DFT results

Ag$_2$MnI$_4$ in P$\bar{4}$2m, Cu$_{\mathrm{Mn}}$, substitution level 1/4 | rVV10 | substitutional energy 0.97 eV
BaAg$_2$Bi$_2$ in P4/nmm | DFT-PBEsol | ΔE$_f$ -0.43 eV per atom